Calculated properties

At the DFT-r2SCAN level, interstitial Zn at the Ga core of the Frank partial of vacancy type in GaAs (space group F-43m) (Burgers vector 1/3⟨111⟩, line along ⟨110⟩, fault plane (111), lowest core structure found, one defect per 16.0 Å of line) shows a nearest-neighbor distance of Zn at the dislocation core, charge state 0 of 2.49 Å, a Loewdin partial charge of the zinc atom at the dislocation core, for overall defect charge 0 of 1.24 e, a distance of the lowest-energy site from the dislocation core centre, charge state 0 of 4.0 Å and a ΔV/V (Voronoi) of its most favorable site in the clean core (q = 0) of 7.0 %.